SrAuZn2Ga (I4mm, no. 107), Ga_{i}^{×} defect, 25-atom simulation cell
functional: TM
density of states within about 0.4 eV of the Fermi energy: 0.384 states/eV per atom

sudovikovite (platinum diselenide), Li_{Pt} defect, 1 of 9 replaced
functional: optPBE-vdW
density of states within about 0.4 eV of the Fermi energy: 0.344 states/eV per atom

Ca4AuGa3 (Pmm2, no. 25)
functional: GGA-PBEsol
density of states within about 0.4 eV of the Fermi energy: 0.644 states/eV per atom

Rh2NiInB (P4/mmm, no. 123)
functional: HSE
remark: doubtful: the average over energy may be far from the value at the Fermi level itself, and can even change the other way
density of states within about 0.4 eV of the Fermi energy: 0.155 states/eV per atom

TmIr2 (Fd-3m)
functional: r²SCAN
remark: doubtful: the cells may be in different spin or electronic states, so their differences needn't come from the stated change
density of states within about 0.4 eV of the Fermi energy: 2.012 states/eV per atom
spin polarization near EF: -65.89 %
largest atomic spin magnetic moment: 1.605 μB

Ta2W3Mo2 (C2/m), neutral N interstitial, 28-atom cell
functional: optB88-vdW
density of states within about 0.4 eV of the Fermi energy: 0.542 states/eV per atom

Zr6FeGa2 (P-62m), neutral Fe-on-Zr antisite (14-fold site), 27-atom cell
functional: GGA-PBEsol
density of states within about 0.4 eV of the Fermi energy: 1.038 states/eV per atom
spin polarization near EF: -0.95 %
M_tot per cell: 2.403 μB
largest atomic spin magnetic moment: 2.381 μB

Mg2HfGa5 (P-1, no. 2), Ga_{i}^{×} defect, 32-atom simulation cell
functional: HSE
remark: doubtful
density of states within about 0.4 eV of the Fermi energy: 0.287 states/eV per atom

Sr2Zn3InGe4 (P-4m2, no. 115), Si_{Ge} defect (site 3 of 3), 25% Si-doped
functional: HSE
density of states within about 0.4 eV of the Fermi energy: 0.156 states/eV per atom

Ba2Pd3AgIn4 (C222, no. 21)
functional: r2SCAN+rVV10
density of states within about 0.4 eV of the Fermi energy: 0.547 states/eV per atom

TiHf4NbC6 (P3m1, no. 156), vanadium-for-hafnium substitution (site 1 of 4), 1 of 16 replaced
functional: r2SCAN+SOC
density of states within about 0.4 eV of the Fermi energy: 0.206 states/eV per atom

MgHfCuZn (F-43m), neutral Zn-on-Mg antisite, 32-atom cell
functional: r²SCAN
density of states within about 0.4 eV of the Fermi energy: 0.330 states/eV per atom